DFT results

formula & case & functional & remark & result \\
\hline
initially clean TiO2-terminated tetragonal SrTiO3(001) slab with 9.9 HCl per square nanometre adsorbed & cell area 1.21 nm² & r2SCAN+rVV10 & a rebuilt layer, which a real surface needn't reach & mean Bader charge (added H bonded to 1 O) 0.60 e; mean H-O bond length (added H bonded to 1 O) 0.971 Å \\
the reaction NiCp(NO)* → Ni(Cp)* + NO* on Al-terminated Ni2Al3(10-11) & - & harmonic transition-state theory on r2SCAN+rVV10//rev-vdW-DF2 & the same calculation in rev-vdW-DF2 missed its lab check on barriers; it probably has a faster way to split; only an estimate, as no saddle converged; further bonds break past the saddle & log10 of the forward rate constant in s⁻¹ (200 °C) 8.8; log10 of the forward rate constant in s⁻¹ (300 °C) 9.5; log10 of the forward rate constant in s⁻¹ (400 °C) 10.0; log10 of the backward rate constant in s⁻¹ (300 °C, per site at unit coverages) -13.0; log10 of the reaction probability per collision from the gas (300 °C) 0.0 \\